{"formula": "reaction Mo(PhEt)2(g) + 8 N2H4(g) → Mo(s) + 16 HCN(g) + 18 H2(g)", "case": "PhEt: ethylbenzene", "xc": "RPBE//rev-vdW-DF2", "remark": "this method missed its lab check, putting depositions too far uphill", "electronic energy of reaction [eV]": 16.30, "ΔrG at 200 °C, pi = 1 bar for every gas [eV]": -5.67, "ΔrG at 300 °C, pi = 1 bar for every gas [eV]": -9.20, "ΔrG at 400 °C, pi = 1 bar for every gas [eV]": -12.79}
{"formula": "amorphous mixed oxide of indium, gallium and zinc in the atomic proportions 1:3:6", "case": "O atom (neighbours Ga at 1.81 Å (which has 4 O), Zn at 1.88 Å (4 O), Zn at 1.91 Å (4 O); 2.96 Å from the defect) at an O vacancy (charge +2; the missing O was bonded to 1 Ga and 3 Zn; nearest metals Zn at 2.0 Å, Zn at 2.5 Å, Zn at 2.7 Å, Ga at 2.8 Å and Ga at 3.1 Å)", "xc": "r2SCAN with half a core hole", "remark": "such values missed their lab check; a learned potential made the glass; includes a lasting rearrangement of the glass", "change in oxygen K-edge X-ray absorption onset energy from that of the same atom without the defect [eV]": -0.36, "shift in the center of gravity of the O K-edge absorption relative to the same atom without the defect [eV]": 0.32}
{"formula": "P–Fe pair (neutral atoms, isolated)", "case": "spin treatment: unrestricted, state: lowest found", "xc": "scalar-relativistic MP2", "remark": "unlike r2SCAN's", "2M_S at R = 0.5 Å": 1, "2M_S at R = 1.2 Å": 1, "2M_S at R = 1.5 Å": 5, "2M_S at R = 1.6 Å": 5, "2M_S at R = 1.8 Å": 1}
{"formula": "C15 Au2Pb", "case": "r2SCAN-relaxed structure", "xc": "HSE06", "⟨vF⟩ [×10⁵ m/s]": 7.66}
{"formula": "SiClI3* → SiI3* + Cl* on C49 TiSi2(021) (Si-terminated, a < c < b setting)", "xc": "harmonic transition-state theory on r2SCAN+rVV10//rev-vdW-DF2", "remark": "the same calculation in rev-vdW-DF2 missed its lab check on barriers; the path may rise further; only an estimate, as no saddle converged; further bonds break past the saddle", "200 °C forward rate constant, log10(k/s⁻¹)": 9.6, "300 °C forward rate constant, log10(k/s⁻¹)": 10.1, "400 °C forward rate constant, log10(k/s⁻¹)": 10.4, "log10 of the fraction of gas-phase collisions with the surface that lead to reaction at 300 °C": -2.6}
{"formula": "surface reaction CF3C(O)2CHC(CF3)O_ads → CHC(CF3)O_ads + CF3C(O)O_ads over Ru(0001)", "xc": "rev-vdW-DF2", "remark": "this method missed its lab check", "intrinsic activation energy of the surface step, from the adsorbed reactant [eV]": 0.52}
{"formula": "H atom transfer from adsorbed CH3CH to the Al-terminated θ-CuAl2(001) surface, leaving CH2CH*", "xc": "harmonic transition-state theory on r2SCAN+rVV10//rev-vdW-DF2", "remark": "the same calculation in rev-vdW-DF2 missed its lab check on barriers", "200 °C forward rate constant, log10(k/s⁻¹)": -1.2, "300 °C forward rate constant, log10(k/s⁻¹)": 1.2, "400 °C forward rate constant, log10(k/s⁻¹)": 2.8, "log10(k_rev/s⁻¹) at 300 °C, per site at unit coverages": 3.6}
{"formula": "amorphous In2O3", "case": "In atom (bonded to 5 O; 3.78 Å from the defect) at an O vacancy holding two H (charge 0; as two H on metals; the missing O was bonded to 4 In; nearest metals In at 1.8 Å, In at 2.4 Å, In at 2.5 Å, In at 3.1 Å and In at 3.7 Å)", "xc": "HSE06 on r2SCAN geometries", "remark": "such values missed their lab check, which had only other elements; a learned potential made the glass; the sign means little, as η is near 1", "C_Q(¹¹⁵In) [MHz]": -133}
{"formula": "gas-phase insertion Pt(CH3)2(cod) + SiF2 → Pt(SiF2CH3)(CH3)(cod)", "case": "cod: 1,5-cyclooctadiene", "xc": "ωB97X-D3(BJ)", "Hirshfeld charge on Pt in the product [e]": 0.24, "Hirshfeld charge on Si in the product [e]": 0.33}
{"formula": "polar orthorhombic HfO2 (space group Pca2_1) with 6.25% of the cations replaced by In and 6.25% by Ta", "case": "at zero stress, one Hf28In2Ta2O64 SQS realization, spatially uniform switching, roles of polar and spacer layers exchanged", "xc": "PBEsol", "remark": "not checked against measurements", "polarization reversal barrier [meV per formula unit]": 75.1, "energy offset of the reversed-polarization state from the starting state, without dopant migration [meV per formula unit]": 1.1, "Ps along c (ΔP/2) [μC/cm2]": 54.1}
{"formula": "BaIn", "sg": "Cmcm", "case": "r2SCAN cell and atomic positions, with b > a > c", "xc": "PBEsol", "Sharvin conductance per unit area through the (111) plane [×10¹⁵ S/m²]": 0.148}
{"formula": "ZnInGaO4", "sg": "R3m", "case": "Si(Ga) defect, ordered structure, +1 charge state, defect concentration 1×10²⁰ cm⁻³, electron-phonon scattering neglected", "xc": "HSE06 (partly with r2SCAN force constants) + T-matrix and Boltzmann transport", "remark": "the same calculation in r2SCAN missed its lab check on dopants that give free carriers; the defect's scattering is probably a little low; the real, disordered material conducts heat much less well", "κL (⊥ c, 300 K) [W m-1 K-1]": 26.6, "lattice thermal conductivity along the c axis at 300 K [W m-1 K-1]": 19.0}
{"formula": "the gas-phase abstraction Pt(MeCp)(CH3)3 + CH3 → Pt(cyclo[C(CH2)CHCHCHCH])(CH3)3 + CH4", "xc": "PBE0-D3(BJ)//ωB97X-D3(BJ)", "remark": "the same calculation in ωB97M-V missed its lab check on activation energies", "ΔH‡(298 K) relative to separated reactants on the doublet surface [kJ/mol]": 25.7}
{"formula": "the gas-phase dissociative ionization e⁻ + GeH2 → GeH⁺ + H + 2 e⁻", "xc": "PBE0-D3(BJ)//ωB97X-D3(BJ)", "remark": "not checked against measurements", "thermochemical threshold at 0 K [eV]": 10.65}
{"formula": "an O vacancy near the interface of amorphous HfO2 on monolayer WS2", "case": "5.2 Å into the amorphous HfO2 from interface 1, at a site bonded to 4 Hf", "xc": "HSE06+D3(BJ)", "remark": "one site in one model; one charge is only metastable; includes a wider rearrangement of the stack; not converged with the cell's size; a lower structure may be missing; this method missed its lab check", "thermodynamic transition level ε(+2/0) relative to the valence band maximum of amorphous HfO2 [eV]": 4.28, "(+2/0) charge transition level below the CBM of amorphous HfO2 [eV]": 1.27}
{"formula": "GaF3(01-12) slab at its fivefold-coordinated site", "case": "reaction Ga* + 3 F* + 2 HCOOH(g) → Ga vacancy + GaF(HCOO)2(g) + 2 HF(g) at a top Ga atom (originally bonded to 5 F), cell area 2.01 nm²", "xc": "RPBE//r2SCAN+rVV10", "remark": "r2SCAN+rVV10 missed its lab check on which materials etch", "overall reaction energy per removed atom [eV]": 2.06}
{"formula": "gas-phase reaction Si(nPr)Cl3 → Si(nPr)Cl2 + Cl", "xc": "a collision-limit estimate on PBE0-D3(BJ)", "remark": "not checked against measurements", "upper-bound log10 k(p→∞) at 200 °C, with k in s⁻¹": -33.0, "upper-bound log10 k(p→∞) at 300 °C, with k in s⁻¹": -24.3, "upper-bound log10 k(p→∞) at 400 °C, with k in s⁻¹": -18.1}
{"formula": "the gas-phase dissociative ionization e⁻ + CH2Cl → CH2 + Cl⁺ + 2 e⁻", "xc": "PBE0-D3(BJ)//ωB97X-D3(BJ)", "remark": "not checked against measurements", "thermochemical threshold at 0 K [eV]": 17.10}
{"formula": "4H-SiC", "case": "Mn(Si) defect, 4H polytype, charge -2, spin 5/2, on the hexagonal site of Si, about C3v symmetry, nucleus: C with 4 Si at 1.86 to 1.90 Å, 4.78 Å from the atom with the most spin, mean of 9 alike", "xc": "r2SCAN on HSE06 geometries", "Voronoi atomic spin population ρ [electrons]": 0.011}
{"formula": "Σ57 (227)[1-10] symmetric tilt grain boundary in fcc Al", "xc": "r2SCAN", "remark": "not checked against measurements", "work of separation W_sep to relaxed, clean crystal surfaces [J/m2]": 1.75, "ideal brittle fracture energy of the perfect lattice on the GB planes [J/m2]": 2.22}
{"formula": "octafluorocyclobutane adsorbed on amorphous HfO2 with 6.7 OH per nm²", "case": "associative (non-dissociative) adsorption at 0.84 nm⁻²", "xc": "r2SCAN+rVV10", "remark": "one small patch, and a learned potential made the glass", "surface deformation energy [eV]": 0.01, "ΔE_def of the adsorbate [eV]": 0.01, "adsorbate-slab interaction energy, excluding deformation energies [eV]": -0.69, "nonlocal correlation contribution to the adsorption energy (dispersion) [eV]": -0.47}
{"formula": "α-Al2O3", "sg": "R-3c", "case": "Mo(i) defect, charge 0, atom: Al with 6 O at 1.83 to 2.17 Å and 1 Mo at 2.22 Å, 2.2 Å from the defect", "xc": "PBEsol ΔSCF on r2SCAN geometries", "remark": "such values missed their lab check, which had only other elements", "change in aluminum 2p binding energy from its perfect-crystal value [eV]": -0.95}
{"formula": "a-Ga-Zn-O (cation ratio Ga:Zn = 1:1)", "case": "Ga atom (bonded to 4 O; 3.94 Å from the defect) at an O vacancy holding two H (charge 0; as two H on metals; the missing O was bonded to 2 Ga and 1 Zn; nearest metals Ga at 1.8 Å, Zn at 1.9 Å, Ga at 2.2 Å, Zn at 3.2 Å and Ga at 3.2 Å)", "xc": "r2SCAN", "remark": "not checked against measurements; a learned potential made the glass; with the core hole its sign may differ", "Ga 1s XPS binding energy shift (initial-state approximation) referenced to the mean of all Ga sites in the defect-free film [eV]": 0.34, "initial-state Ga 1s core-level binding energy shift relative to the same atom in the defect-free structure [eV]": 0.42}
{"formula": "amorphous mixed oxide of indium, gallium and zinc in the atomic proportions 2:1:3", "case": "O atom (bonded to 1 In and 3 Zn; 3.21 Å from the defect) at interstitial H (charge -1; as a hydroxyl; nearest metals Zn at 2.5 Å, Zn at 2.6 Å, In at 2.7 Å, In at 2.9 Å and Zn at 2.9 Å)", "xc": "HSE06 on r2SCAN geometries", "remark": "such values missed their lab check; a learned potential made the glass; it may ionize in a larger cell; metals trap two of the electrons, and in HSE06 such forms are almost never as stable as charge +1", "¹⁷O QCC (C_Q) [MHz]": 2.74}